First-principles data

Within rigid-ion Morse (force field), orthorhombic Ba₂SrTi₃O₉ (#65) (biaxially strained by +2% in the (001) plane, cell otherwise fixed) is found to have an energy difference ΔE with respect to the unstrained lattice of 10.64 meV per atom and an average in-plane stress (σxx + σyy)/2 (tensile > 0) of 6.420 GPa.

TiSn3S4Se4 (Cm) (-3% uniaxial strain along [100]) was studied in PET-OMAD-S (machine-learned potential), where its energy difference ΔE with respect to the unstrained lattice equals 4.312 meV per atom and its uniaxial stress σ (positive in tension) equals -1.945 GPa.